Calculated properties

PBEsol gives Ag₄Pb₂SiGeS₈ (C2, #5) (remark: doubtful: the cell and its end members may not have kept one structure) an energy of mixing from Ag2PbGeS4 and Ag2PbSiS4 in the Aem2 structure of -0.644 meV/atom.